Computed values

Compound & Space group & System & Functional & Result & expt. \\
\hline
Au3 Fr1 Rb2 Sb2 & No. 166 & - & r2SCAN+rVV10 & electric field gradient Vzz at Au -44.7 ×10²¹ V/m²; asymmetry parameter of the electric field gradient at Au 0.12; magnitude of the Au quadrupole coupling constant 591 MHz; frequency of the uppermost Au NQR line 296 MHz & - \\
Na2Au2Zn & Immm & 197Au Mössbauer spectrum & DFT (r2SCAN) & Au quadrupole splitting -3.89 mm/s; electric field gradient Vzz at Au -34.1 ×10²¹ V/m²; asymmetry parameter of the electric field gradient at Au 0.68 & - \\
zirconium trichloride & No. 193 & - & r2SCAN+D3 & ΔHf -2.10 eV atom⁻¹ & ZrCl3 (phase not stated): formation enthalpy -719.6 kJ/mol, or -1.865 eV/atom \\
Co1 Fe1 Hf4 & No. 97 & - & r2SCAN + SOC & magnetocrystalline anisotropy energy per unit volume 0.048 MJ/m³; MCA energy 0.016 meV per magnetic atom & - \\